Computed values

At the r2SCAN+rVV10 level, a surface N atom (bonded to 3 Ti, and to Si of the adsorbate; 0.1 Å above the adsorbate-free surface's top heavy atom) beside the adsorbed product of the step N-H* + SiMe3(NMe2) → N-SiMe3* + HNMe2 on TiN(111), with a full layer of NH in the places of the next N (coverage 1.08 per nm²) (remark: an idealized termination; the product may have lower forms) shows a nitrogen–titanium bond length of 2.08 angstrom and a surface–adsorbate N–Si bond length of 1.74 angstrom.